First-principles data

Compound, Space group, System, Theory, Remark, Result
AuInTe2, Pccm, "sheet, 4 layers", rVV10, -, cleaving energy 0.41 J/m²
PdAl2, Fm-3m, "point defect Pb_Al, 1 in 32", LDA, doubtful: it includes the strain energy of another functional's geometry, substitution energy 1.22 eV